Task: estimate the DFT-PBEsol result for GeNiRh in No. 216.
Answer: near-Fermi-level density of states (DOS, window half-width ≈ 0.4 eV) 0.473 states/eV per atom, modulus of rigidity (Hill average) 57.47 GPa, E_Hill 156.5 GPa, elastic stiffness c11 278.2 GPa, elastic stiffness c12 144.0 GPa and elastic stiffness c44 51.82 GPa

Task: estimate the DFT (LDA) result for Nb2S3Se2Sn2Te3 in No. 8.
Answer: near-Fermi-level density of states (DOS, window half-width ≈ 0.4 eV) 0.435 states/eV per atom

Q: What does DFT-HSE06 give for S_O in O6PtRa2Sc in No. 225 (1 in 24) (remark: doubtful: the cell isn't fully relaxed)?
A: The near-Fermi-level density of states (DOS, window half-width ≈ 0.4 eV) is 0.370 states/eV per atom.

Q: What does DFT-PBEsol give for neutral Vac_Y in Bi2RhY in No. 129 (32-atom cell)?
A: The near-Fermi-level density of states (DOS, window half-width ≈ 0.4 eV) is 0.642 states/eV per atom.

Task: estimate the DFT (LDA) result for GaIn2Zr3 in No. 123.
Answer: near-Fermi-level density of states (DOS, window half-width ≈ 0.4 eV) 0.708 states/eV per atom

Task: estimate the DFT-HSE06 result for AlNbNi4 in No. 216.
Answer: near-Fermi-level density of states (DOS, window half-width ≈ 0.4 eV) 0.653 states/eV per atom

Q: What does DFT-HSE06 give for Al3CuGe2Zr3 in No. 189?
A: The near-Fermi-level density of states (DOS, window half-width ≈ 0.4 eV) is 0.257 states/eV per atom.

Q: What does HSE06+D3(BJ) give for I_Te (site 1 of 4) in HfSe2Te4Zr2 in No. 1 (1 in 16)?
A: The near-Fermi-level density of states (DOS, window half-width ≈ 0.4 eV) is 0.227 states/eV per atom.

Task: estimate the vdW-DF3-opt1 result for Ir2VW in No. 123.
Answer: near-Fermi-level density of states (DOS, window half-width ≈ 0.4 eV) 0.808 states/eV per atom

Task: estimate the SCAN+rVV10 result for Fe_Si (9-fold site) in Pt2Si (diplatinum silicide) in No. 157 (1 in 9).
Answer: near-Fermi-level density of states (DOS, window half-width ≈ 0.4 eV) 0.274 states/eV per atom, spin polarization near EF 4.32 %, net spin magnetisation per cell 4.476 Bohr magnetons and maximum site-projected spin moment 3.419 Bohr magnetons

Q: What does DFT-r2SCAN give for Nb_Np in Al3Np in No. 221 (1 in 8) (remark: not the ground state)?
A: The near-Fermi-level density of states (DOS, window half-width ≈ 0.4 eV) is 0.820 states/eV per atom, the spin polarization near EF is 49.67 %, the net spin magnetisation per cell is 27.05 Bohr magnetons and the maximum site-projected spin moment is 3.465 Bohr magnetons.

Q: What does r2SCAN+D4 give for neutral Vac_F (3-fold site) in CsF6HgRb in No. 156 (27-atom cell) (remark: doubtful: the cells may differ in a second way, such as a distortion that only some of them made, so their differences needn't come from the stated change)?
A: The near-Fermi-level density of states (DOS, window half-width ≈ 0.4 eV) is 0.543 states/eV per atom.

Q: What does DFT-HSE06 give for ScAu2Zn in Fm-3m?
A: The near-Fermi-level density of states (DOS, window half-width ≈ 0.4 eV) is 0.405 states/eV per atom.

Task: estimate the DFT-PBEsol result for Ir_Rh in CRh2RuY in No. 65 (1 in 12).
Answer: near-Fermi-level density of states (DOS, window half-width ≈ 0.4 eV) 0.516 states/eV per atom

Q: What does DFT-r2SCAN give for Li_Zn (8-fold site) in Ca3Zn4 in No. 12 (1 in 20)?
A: The near-Fermi-level density of states (DOS, window half-width ≈ 0.4 eV) is 0.648 states/eV per atom.

Task: estimate the DFT-PBEsol result for Co_Pd (site 1 of 3) in Au3CuPd2 in No. 12 (1 in 12).
Answer: near-Fermi-level density of states (DOS, window half-width ≈ 0.4 eV) 0.510 states/eV per atom and spin polarization near EF -23.08 %

Q: What does r2SCAN-L give for W substituting for Nb in NbCrN in P4/nmm (1 in 8)?
A: The near-Fermi-level density of states (DOS, window half-width ≈ 0.4 eV) is 0.414 states/eV per atom.

Q: What does vdW-DF3-opt1 give for a neutral Ir-on-B antisite in IrCuB in Fdd2 (24-atom cell)?
A: The near-Fermi-level density of states (DOS, window half-width ≈ 0.4 eV) is 0.424 states/eV per atom.

Task: estimate the DFT-r2SCAN result for Ge_Ga (site 1 of 2) in Ga4Mn5Zn in No. 123 (25% Ge).
Answer: near-Fermi-level density of states (DOS, window half-width ≈ 0.4 eV) 0.568 states/eV per atom, spin polarization near EF -21.40 %, net spin magnetisation per cell 15.78 Bohr magnetons and maximum site-projected spin moment 3.473 Bohr magnetons

Task: estimate the TASK result for Hf_Ca (14-fold site) in Ca3Pd2 in No. 148 (1 in 18).
Answer: near-Fermi-level density of states (DOS, window half-width ≈ 0.4 eV) 0.387 states/eV per atom

Task: estimate the rVV10 result for neutral Vac_U in AuSb2U in No. 129 (32-atom cell).
Answer: near-Fermi-level density of states (DOS, window half-width ≈ 0.4 eV) 1.288 states/eV per atom, spin polarization near EF 9.73 %, net spin magnetisation per cell 3.206 Bohr magnetons and maximum site-projected spin moment 2.153 Bohr magnetons

Task: estimate the DFT-HSE06 result for Ga substituting for B in Mg2Ir5B2Ge in P4/mbm (1 in 8).
Answer: near-Fermi-level density of states (DOS, window half-width ≈ 0.4 eV) 0.120 states/eV per atom

Q: What does r2SCAN+SOC give for neutral B_i in BaGe4Rh6 in No. 187 (33-atom cell)?
A: The near-Fermi-level density of states (DOS, window half-width ≈ 0.4 eV) is 0.365 states/eV per atom.

Q: What does DFT (LDA) give for C5Nb2Ti3 in No. 12?
A: The near-Fermi-level density of states (DOS, window half-width ≈ 0.4 eV) is 0.295 states/eV per atom.

Q: What does DFT-r2SCAN give for a neutral O vacancy in Ba2PtInO6 in Fm-3m (30-atom cell)?
A: The near-Fermi-level density of states (DOS, window half-width ≈ 0.4 eV) is 0.500 states/eV per atom.

Task: estimate the DFT-r2SCAN result for Ni2PdPt2Ru in No. 119.
Answer: near-Fermi-level density of states (DOS, window half-width ≈ 0.4 eV) 1.197 states/eV per atom, spin polarization near EF -29.04 % and maximum site-projected spin moment 0.801 Bohr magnetons

Q: What does DFT (LDA) give for Co2NiTe4 in No. 141?
A: The near-Fermi-level density of states (DOS, window half-width ≈ 0.4 eV) is 0.484 states/eV per atom.

Task: estimate the r2SCAN+SOC result for neutral Vac_Ta (site 2 of 4) in C2N3Ta4W in No. 156 (40-atom cell).
Answer: near-Fermi-level density of states (DOS, window half-width ≈ 0.4 eV) 0.225 states/eV per atom

Task: estimate the DFT-r2SCAN result for Lu_Ag (site 2 of 2) in 4H hexagonal silver (1 in 36) (remark: doubtful).
Answer: near-Fermi-level density of states (DOS, window half-width ≈ 0.4 eV) 0.260 states/eV per atom

Q: What does DFT (LDA) give for Ti5AlSn2 in I4/mcm?
A: The near-Fermi-level density of states (DOS, window half-width ≈ 0.4 eV) is 1.184 states/eV per atom.

Q: What does DFT (LDA) give for BiScZr in No. 139?
A: The near-Fermi-level density of states (DOS, window half-width ≈ 0.4 eV) is 0.988 states/eV per atom.

Task: estimate the DFT-PBEsol result for Hf2Cr3Ir in P63/mmc.
Answer: near-Fermi-level density of states (DOS, window half-width ≈ 0.4 eV) 0.932 states/eV per atom, modulus of rigidity (Hill average) 83.44 GPa, E_Hill 223.1 GPa, elastic stiffness c11 323.7 GPa, elastic stiffness c12 186.6 GPa and elastic stiffness c13 166.1 GPa